Computed values

When Co2Rh3Al3 (space group P4/mmm) is calculated with DFT (PBEsol), the net moment is 0.43 μB per atom.

When W₂Nb₂CN (space group #156) is calculated with OFR2, the volume is 13.0 Å³ per atom.

We ran BLYP on Li₂CdGeS₃Se (space group #8) (remark: doubtful: it includes the strain energy of another functional's geometry) and found that its energy of formation is -0.90 eV per atom.

When Mg₃YTe₄ (space group #65) is calculated with optPBE-vdW, the density of states within about 0.2 eV of the Fermi level is 0.407 states/eV per atom.

When Ca₂RhZnO₆ (space group #12) (at 10 GPa) is calculated with r2SCAN meta-GGA (remark: doubtful: two programs disagree under PBEsol), the net moment is 0.30 μB per atom.

We ran PBEsol+SOC on Zr2CoNiBi2 (space group P-4m2) and found that its density of states within about 0.2 eV of the Fermi level is 0.511 states/eV per atom.

We ran r2SCAN+SOC on VSn₂PtS₈ (space group #10) (-3.6% uniaxial strain along [100]) and found that its density of states within about 0.4 eV of the Fermi level is 0.276 states/eV per atom, its largest spin moment on one atom is 1.268 μB and its largest orbital moment on one atom, in size is 0.033 μB.

When Nb₂Co₄Al₃ (space group #164) is calculated with SevenNet-l3i5 (machine-learned potential), the volume is 13.5 Å³ per atom.

We ran r2SCAN meta-GGA on MgRh4ZnGa2 (space group P4/mmm) (P4/mmm order with 33% unlike pairs) and found that its volume is 13.7 Å³ per atom.

We ran DFT (PBEsol) on CuGa₃As₂Se₂ (space group #115) and found that its shear modulus (Hill average) is 34.74 GPa, its Young's modulus (Hill average) is 89.21 GPa, its elastic constant C11 is 121.9 GPa, its elastic constant C12 is 31.62 GPa, its elastic constant C13 is 53.29 GPa and its elastic constant C33 is 98.96 GPa.

When MgHg₂Zn₃Te₆ (space group #156) (-3.6% biaxial strain in the (10-10) plane) is calculated with HSE06 hybrid DFT, the volume is 30.6 Å³ per atom.

We ran r2SCAN meta-GGA on ScGaAl₂O₆ (space group #164) (-1.5% uniaxial strain along [0001]) and found that its mean transverse strain is 0.400 %.